{"compound": "the gas-phase dissociation Co(EtCp)F⁺ → CoF + EtCp⁺", "method": "ωB97M-V//ωB97X-D3(BJ)", "remark": "not checked against measurements; a ground state's spin is unsure; spin-contaminated", "fragmentation energy at 0 K [eV]": 3.29}
{"compound": "H-passivated diamond(111) surface, with every outermost C atom capped by one H", "system": "ordered monolayer of the alkyne C14H26 (C-H* + R-C≡CH → C-CH=CHR*, R = dodecyl), 3.65 molecules per nm², 1 per cell", "method": "rev-vdW-DF2", "number of gauche defects in the chains [per cell]": 0, "number of adsorbate–surface bonds averaged over the molecules [per molecule]": 1, "bond length from the molecule's C to the surface's C [Å]": 1.53}
{"compound": "Cd-substituted BP (F-43m, 1.56% Cd occupancy on the B site, 6.7×10²⁰ cm⁻³)", "system": "periodic array of neutral dopants, at the undoped r2SCAN lattice, no spin-orbit coupling", "method": "LAK on r2SCAN geometries", "remark": "not checked against measurements; its carriers are neither clearly free nor bound; the valence band edge is ill-defined", "calculated mean energy of the in-gap impurity band above the valence band maximum [eV]": 0.24, "calculated lowest energy of the dopant-induced band in the gap, referenced to the top of the valence band [eV]": 0.06, "calculated top of the impurity band in the band gap, measured from the valence band maximum [eV]": 0.45, "occupancy of the in-gap impurity band [%]": 77, "proportion of the impurity-induced gap states residing on cadmium [%]": 14, "projection of the in-gap impurity band onto the atoms adjacent to Cd [%]": 30}
{"compound": "InGaZnO4 (R3m) with Sc on 6.25% of the Ga sites (7.7×10²⁰ cm⁻³)", "system": "crystal with Ga and Zn in separate layers, periodic array of neutral dopants, at the undoped r2SCAN lattice, no spin-orbit coupling", "method": "TASK on r2SCAN geometries", "remark": "not checked against measurements", "impurity scattering potential for electrons (rms matrix element times cell volume) at q = 0.60 Å⁻¹ and 1.09 eV from the conduction band edge [eV Å³]": 64}
{"compound": "oxygen vacancy near the a-Y2O3/a-SiO2 interface", "system": "5.3 Å into the amorphous Y2O3 from interface 1, at a site bonded to 3 Y", "method": "TASK", "remark": "one site in one model; the same calculation in HSE06 missed its lab check", "defect level (+1/0) above E_V of a-Y2O3 [eV]": 3.94}
{"compound": "C-type (bixbyite) In2O3(111) without adsorbates", "system": "surface In atom (bonded to 5 O, and to I of the adsorbate; 0.8 Å below the adsorbate-free surface's top heavy atom) beside reacted SiH2I2 (split into H2ISi (on O) and I (on In)), coverage 0.56 per nm²", "method": "HSE06 ΔSCF on r2SCAN+rVV10 geometries", "remark": "its lab check passed, but had no case like this; other products may be lower", "In 3d5/2 chemical shift referenced to the substrate's own In 3d5/2 line [eV]": -0.18}
{"compound": "rock salt Zn0.67Mg0.33O with S on 8.33% of the anion sites", "system": "stress-free, one quasi-random Zn32Mg16O44S4 cell", "method": "r2SCAN+rVV10", "average effective coordination number of Zn": 5.5, "average length of bonds to Zn [Å]": 2.144, "average effective coordination number of Mg": 5.9, "average length of bonds to Mg [Å]": 2.120, "average effective coordination number of O": 5.7, "average length of bonds to O [Å]": 2.124}
{"compound": "V_O with NH added, near the amorphous HfO2/amorphous SiO2 interface", "system": "1.2 Å into the amorphous HfO2 from interface 1", "method": "HISS", "remark": "one site in one model; a metastable level in HSE06; the passivant doesn't stay bonded at the defect; includes a wider rearrangement of the stack; its depth differs with its charge; the same calculation in HSE06 missed its lab check", "defect level (+2/+1) above E_V of a-HfO2 [eV]": 3.07}
{"compound": "gas-phase oxidative addition Cu(acac) + N2H4 → Cu(acac)(NH2)2", "system": "acac: acetylacetonate", "method": "transition-state theory with Eckart tunneling on r2SCAN-D4//ωB97X-D3(BJ)", "remark": "the same calculation in ωB97M-V missed its lab check on rates; spin-contaminated; may be far slower at low pressure; the pair may be trapped as a complex", "decadic logarithm of the reaction rate constant in cm³ per molecule per second at 100 °C in the high-pressure limit": -10.4, "decadic logarithm of the reaction rate constant in cm³ per molecule per second at 200 °C in the high-pressure limit": -11.2, "decadic logarithm of the reaction rate constant in cm³ per molecule per second at 300 °C in the high-pressure limit": -11.6, "decadic logarithm of the reaction rate constant in cm³ per molecule per second at 400 °C in the high-pressure limit": -11.9}
{"compound": "the reaction Si3H8* + F* → SiH3SiH2SiH2* + HF* on Si-terminated TaSi2(10-12) precovered with 15.7 F per nm²", "system": "1.53 nm² cell", "method": "harmonic transition-state theory on rev-vdW-DF2", "remark": "this method missed its lab check on clean surfaces' barriers; the surface itself rearranges; the layer rearranges into a lower form than its reference; an adsorbed state may be short-lived; it may split as it lands; the layer rearranges into a higher form than its reference, and a lower one may exist; the layer has a lower arrangement that the search missed; the barrier may be far too high, as the path may not begin at the reactant's lowest pose; the search may have missed a lower arrangement of the layer; may include a further rebuilding of the surface", "log10 of the forward rate constant in s⁻¹ at 200 °C, per site at unit coverages": -23.5, "log10 of the forward rate constant in s⁻¹ at 300 °C, per site at unit coverages": -17.3, "log10 of the forward rate constant in s⁻¹ at 400 °C, per site at unit coverages": -12.8}
{"compound": "amorphous InGaO_x (In/Ga = 3/1)", "system": "O atom (bonded to 3 In and 1 Ga; 3.86 Å from the defect) at an O vacancy (charge +2; the missing O was bonded to 2 In and 1 Ga; nearest metals Ga at 2.0 Å, In at 2.5 Å, In at 3.0 Å, In at 3.2 Å and Ga at 3.4 Å)", "method": "HSE06 on r2SCAN geometries", "remark": "such values missed their lab check; a learned potential made the glass; includes a lasting rearrangement of the glass", "¹⁷O quadrupole coupling constant (C_Q) [MHz]": 2.79}
{"compound": "anatase titanium dioxide", "space_group": "No. 141", "system": "Co_{Ti} center, charge +2, spin 3/2, about C1 symmetry", "method": "PBEsol on HSE06 geometries", "remark": "a lower, rearranged state exists; another electronic state than HSE06's", "spin population summed over all Co atoms [electrons]": 1.12, "spin population summed over all O atoms [electrons]": 1.91, "spin population summed over all Ti atoms [electrons]": -0.04}
{"compound": "In–N bond cleavage in In(OH)F(H2O)-NHIn(OH)2(H2O) (a cluster model of InN) by HCl in aqueous solution", "system": "3 further explicit waters, etchant at 1 mol/L, its parts already together, a path on which the metal first binds the new group", "method": "ωB97M-V/SMD//B3LYP-D4", "remark": "this method missed its lab check; the metal has fewer neighbors than in many solids, so may react far more easily than its film; the metal may hold too few waters; ωB97M-V's barriers on metals are below measured ones; forms with a further bridge, which can be much lower, were left out", "base-10 logarithm of the per-bond Eyring rate in s⁻¹ at 25 °C and a pre-associated etchant concentration of 1 mol L⁻¹": 1.2}
{"compound": "pristine Co(0001) surface", "system": "reaction TiCl3* → TiCl2* + Cl* (further dissociation; following TiCl4 → TiCl3* + Cl*; the grafted Ti is bonded to seven Co of the surface), 0.84 nm² cell", "method": "RPBE//r2SCAN+rVV10", "remark": "not checked against measurements", "reaction energy [eV]": 0.43, "reaction energy to the product at the most stable site found [eV]": 0.31}
{"compound": "Al(CH3CH(CH2)CH3)F fragment adsorbed on the aluminum-terminated (10-11) surface of Ni2Al3", "method": "rev-vdW-DF2", "remark": "this method missed its lab check", "formation energy relative to Al(s), CH4(g), HF(g) and H2(g) [eV]": -0.09}
{"compound": "β-Si3N4(0001) with 6.0 NH2 and 6.0 NH per nm²", "system": "reaction Ta-N-H* + BCl3 → Ta-N-BCl2* + HCl (next cycle's ligand exchange; following N-H* + TaCl5 → N-TaCl4* + HCl and then N-TaCl4* + NH3 → N-TaCl3(NH2)* + HCl and then N-TaCl3(NH2)* + NH3 → N-TaCl2(NH2)2* + HCl and then N-TaCl2(NH2)2* + NH3 → N-TaCl(NH2)3* + HCl and then N-TaCl(NH2)3* + NH3 → N-Ta(NH2)4* + HCl; the grafted Ta is bonded to one NH of the surface), 1.50 nm² cell", "method": "transition-state theory on HSE06-D3(BJ)//r2SCAN+rVV10", "remark": "r2SCAN+rVV10 missed its lab check on barriers; the products lie above the transition state", "lg(k/s⁻¹) for passage over the barrier from the adsorbed state at 100 °C": 0.0, "lg(k/s⁻¹) for passage over the barrier from the adsorbed state at 200 °C": 2.7, "lg(k/s⁻¹) for passage over the barrier from the adsorbed state at 300 °C": 4.4, "lg(k/s⁻¹) for passage over the barrier from the adsorbed state at 400 °C": 5.6}
{"compound": "monoclinic hafnium oxide", "space_group": "No. 14", "system": "Lu_{Hf}–Vac_{O} center, on the O site with 3 Hf neighbours at a mean 2.08 Å, net spin 0 μB at charge -1 and 1 μB at charge -2", "method": "r²SCAN", "remark": "the pair isn't bound at some charges; one charge would lose its carrier to a band; such energies were too low in their lab check", "vertical absorption energy for exciting an electron from the defect at charge -2 to the conduction band [eV]": 0.59}
{"compound": "ferroelectric o-phase (Pca21) Hf0.5Zr0.5O2 (001) layer between two grounded Pd (111) contacts", "system": "8 cation planes thick, ordered alloy, fcc Pd strained to fit the film, abrupt single-domain model, polarization counted from cubic fluorite", "method": "PBEsol on r2SCAN+rVV10 geometries", "remark": "the same calculation in r2SCAN+rVV10 missed its lab check; the electrode is strained by up to 5.4%; includes any change in the interface's bonding", "n-type SBH difference between polarization states (away from minus toward the electrode) [eV]": -0.63}
{"compound": "missing gallium atom with 2 added H near the interface of amorphous Al2O3 on amorphous InGaZnO4", "system": "2.2 Å into the amorphous InGaZnO4 from interface 1", "method": "HSE06", "remark": "one site in one model", "M_tot (spin) for charge state +2 [Bohr magnetons]": 1, "Hirshfeld spin moment of the O atom carrying the most spin, charge state +2 [Bohr magnetons]": 0.49}
{"compound": "Al4Sb3As", "space_group": "P-43m", "system": "Ni on Al's site, an ordered alloy", "method": "r2SCAN+rVV10", "number of unpaired electrons in the -1 charge state": 2, "Ni site-projected magnetic moment inside the PAW augmentation sphere, defect charge -1 [Bohr magnetons]": 1.13}
{"compound": "the gas-phase ion-pair formation e⁻ + MoCl5(SMe) → MoCl5⁻ + SMe⁺ (rearranged) + e⁻", "method": "PBE0-D3(BJ)//ωB97X-D3(BJ)", "remark": "not checked against measurements", "thermodynamic threshold energy at 0 K [eV]": 4.76}
{"compound": "abstraction reaction VCl4 + CH3 → VCl3 + CH3Cl in the gas phase", "method": "transition-state theory with Eckart tunneling on PW6B95-D3(BJ)//ωB97X-D3(BJ)", "remark": "not checked against measurements", "decadic logarithm of the reaction rate constant in cm³ per molecule per second at 100 °C in the high-pressure limit": -11.7, "decadic logarithm of the reaction rate constant in cm³ per molecule per second at 200 °C in the high-pressure limit": -11.7, "decadic logarithm of the reaction rate constant in cm³ per molecule per second at 300 °C in the high-pressure limit": -11.7, "decadic logarithm of the reaction rate constant in cm³ per molecule per second at 400 °C in the high-pressure limit": -11.7}
{"compound": "tetragonal germanium dioxide", "system": "Ta_{i} center, in the lowest form on its migration path", "method": "DD-r2SCAN", "remark": "a rival form or path lies close; not checked against measurements", "lowest of the three principal elastic dipole components, charge +3, Fermi level pinned to the VBM (positive = lattice dilation) [eV]": 45.8, "middle eigenvalue of the elastic dipole tensor, charge state +3, E_F at the valence band maximum (positive for lattice expansion) [eV]": 58.2, "P_max(q = +3, E_F = E_VBM), largest eigenvalue of the elastic dipole tensor (positive = expansion) [eV]": 61.2}
{"compound": "GaN:In (P63mc, [In] = 1.2×10²¹ cm⁻³, 2.78% of Ga sites)", "system": "periodic array of neutral dopants, at the undoped r2SCAN lattice, no spin-orbit coupling", "method": "r²SCAN", "remark": "not checked against measurements", "host-band free-carrier density normalised to the dopant density": 0.00}
{"compound": "BAs:Zn (F-43m, [Zn] = 2.3×10²¹ cm⁻³, 6.25% of the B sublattice)", "system": "periodic array of neutral dopants, at the undoped r2SCAN lattice, no spin-orbit coupling", "method": "HSE06 on r2SCAN geometries", "remark": "not checked against measurements", "Bloch spectral weight of the unfolded band at the Fermi level E_F [%]": 64, "projection of the band onto Zn atoms at the Fermi surface [%]": 8.8, "replaced-atom character of the undoped band at the Fermi surface [%]": 2.8}
{"compound": "amorphous InZnO_x (In/Zn = 1/2)", "system": "O atom (bonded to 1 In and 3 Zn at 1.95 to 2.18 Å), defect-free, quenched sample 6", "method": "r2SCAN with semicore states", "remark": "such values missed their lab check; a learned potential made the glass", "¹⁷O quadrupole coupling constant (C_Q) [MHz]": -1.47}
{"compound": "the reaction Ru(Me-amd)2(CO)2* → Ru(Me-amd)(CO)2* + Me-amd* on Al-terminated RuAl(100) precovered with 22.3 Ru per nm²", "system": "1.61 nm² cell, Me-amd: N,N'-dimethylacetamidinate", "method": "optB88-vdW//rev-vdW-DF2", "remark": "the same calculation in rev-vdW-DF2 missed its lab check on clean surfaces' barriers; the surface itself rearranges; the layer rearranges into a higher form than its reference, and a lower one may exist; the search may have missed a lower arrangement of the layer; no saddle, as the path falls straight to the products; the top lies below the separated reactants or products", "maximum energy along the proposed reaction path, relative to the gas-phase reactant [eV]": -6.59}
{"compound": "AlN in the flat-layer P6_3/mmc-type hexagonal structure (planarity imposed), with Ca on 16.7% and Sn on 16.7% of cation sites", "system": "stress-free, one quasi-random Al32Ca8Sn8N48 cell", "method": "HSE06 on r2SCAN+rVV10 geometries", "remark": "this method missed its lab check", "calculated band-gap energy (counting any defect levels) [eV]": 2.1}
{"compound": "gaseous SbCl3(thf)⁺", "system": "doublet, cation of: trichloro(tetrahydrofuran)antimony", "method": "ωB97X-D3(BJ)", "maximum Cl-Sb-O angle [deg]": 157}
{"compound": "the reaction Ru(CO)4* → Ru(CO)3* + CO* on Ru(0001) precovered with 7.9 CO per nm²", "system": "1.02 nm² cell", "method": "optB88-vdW//rev-vdW-DF2", "remark": "the same calculation in rev-vdW-DF2 missed its lab check on clean surfaces' barriers; only an estimate, as no saddle converged; the clean surface's value is doubtful", "ΔΔE_TS (covered − clean, each vs. gas phase) [eV]": 0.86}
{"compound": "clean p(2×2)-reconstructed Ge(100) surface with asymmetric dimers", "system": "band of the C-H stretch of CH3 bonded to C (one mode per cell) at the reacting site after the step Hf(NEtMe)4 → Hf(NEtMe)3* + NEtMe*, 1.3 nm² cell", "method": "PBEsol", "remark": "another conformer than in r2SCAN+rVV10; the product may have lower forms", "average length of the stretching bonds [Å]": 1.105}
{"compound": "reactant complex of the gas-phase oxidative addition Ru(chd)(CO)2 + PH3 → RuH(PH2)(chd)(CO)2", "system": "singlet; chd: 1,3-cyclohexadiene", "method": "ωB97X-D3(BJ)", "r_P–H (bond cleaved in the reaction) [Å]": 1.41, "P–H Mayer BO (bond cleaved in the reaction)": 0.93, "Ru–P separation for the bond created by the reaction [Å]": 2.26, "ruthenium-phosphorus bond order from Mayer analysis for the bond that the reaction forms": 0.85, "Ru–H separation for the bond created by the reaction [Å]": 3.18, "ruthenium-hydrogen bond order from Mayer analysis for the bond that the reaction forms": 0.00}